Computed values

[r²SCAN] ScBO₃ [P6₃22]: net magnetic moment = 0.0 μB per atom
[HSEsol] Rb₂CuBi [Cmcm]: theoretical band gap = 1.2 eV
[r2SCAN+U] RbCuCoF₇ [P2₁]: volume = 14 Å³ per atom
[GGA-PBE] Mn₂RhIr [I4/mmm]: volume = 13 Å³ per atom
[r2SCANh] LiCu₂PS₄ [Pmn2₁]: volume = 18 Å³ per atom
[r²SCAN] TlLu(SO₄)₂ [P3̄m1]: density = 4.72 g/cm³, energy above competing phases = 8 meV/atom, cohesive energy = 4.95 eV/atom
[G0W0 from r2SCAN] Si₅P₄H₁₀ [P1], start: r²SCAN: least direct gap by G0W0 from r2SCAN = 5.19 eV, excess of the least direct gap over the band gap by G0W0 from r2SCAN = 0.11 eV
[r²SCAN] NaMn₆Ge₆ [P6/mmm]: formation energy = -0.1 eV per atom
[r²SCAN] KLiCoO₂ [P2₁/c]: largest atomic moment = 2.25 μB, magnetisation = 0.00 T, lead of parallel spins over the best other order = -51 meV per magnetic atom
[r2SCANh] RbInCrF4 [Cm]: formation energy = -2.5 eV per atom
[HSE] Heusler Ba₂HgSn: theoretical least direct gap = 0.43 eV
[HSE] Ba3Bi4Te6F6 [R-3m]: theoretical band gap = 1.1 eV